DFT results

Compound & Case & Theory & Remark & Result \\
\hline
free-standing Hf0.5Zr0.5O2 slab (parent phase: tetragonal P42/nmc, orientation: (101), cation layers: 5) & indexed on a 3.6 × 3.6 × 5.2 Å cell, Hf and Zr in alternate planes, with 6 H2O taken up on each face per 45 Å² cell & one-shot HSE06 on r2SCAN+rVV10 orbitals and geometries & not checked against measurements; some molecules are loosely bound and turn easily; sensitive to the arrangement of H; the k-mesh can miss a band edge & electron affinity (from the bulk band edge, face with the higher vacuum level) 0.44 eV; electron affinity (from the bulk band edge, face with the lower vacuum level) 0.37 eV \\
slab model of the orthorhombic Pca21 ZrO2 (001) surface (free-standing, 4 cation layers) & polar axis c, with 1 × (OH⁻ added on the positive face and H⁺ added on the negative face) per 27 Å² cell & r2SCAN+rVV10 & not checked against measurements; sensitive to the arrangement of H; the k-mesh can miss a band edge & electron affinity (from the bulk band edge, polarization's positive face) 2.50 eV; electron affinity (from the bulk band edge, polarization's negative face) 2.56 eV \\
slab model of the antipolar orthorhombic Pbca HfO2 (100) surface (free-standing, 4 cation layers) & indexed on a 10.0 × 5.2 × 5.0 Å cell, bare & one-shot HSE06 on r2SCAN+rVV10 orbitals and geometries & not checked against measurements; it may have no barrier to the lower form; only metastable; the k-mesh can miss a band edge & electron affinity (from the bulk band edge, mean of both faces) 2.56 eV \\